[HSE06] ZnO (zinc oxide), Mg_{Zn}-v_{Zn} associate, charge 0, spin 1, about C1 symmetry, nucleus: Zn with 4 O at 1.93 to 2.01 Å, 3.97 Å from the atom with the most spin (remark: the isotropic part lacks core polarization): ⁶⁷Zn A-tensor principal value closest to zero = -6.89 MHz, intermediate-magnitude principal value of the ⁶⁷Zn hyperfine tensor = -9.96 MHz, zinc-67 hyperfine interaction along the principal axis of strongest coupling = -10.3 MHz
[HSE06] InGaZnO4 (IGZO) [P2/m, monoclinic], N_{O}-Sn_{Ga} associate, Ga and Zn ordered in rows, charge +1, spin 1/2, on the O site with 2 Ga and 2 Zn at a mean 2.03 Å, about C1 symmetry, nucleus: Zn with 4 O at 1.93 to 2.04 Å, 2.52 Å from the atom with the most spin (remark: the isotropic part lacks core polarization): ⁶⁷Zn A-tensor principal value closest to zero = -13.8 MHz, intermediate-magnitude principal value of the ⁶⁷Zn hyperfine tensor = -20.2 MHz, zinc-67 hyperfine interaction along the principal axis of strongest coupling = -21.5 MHz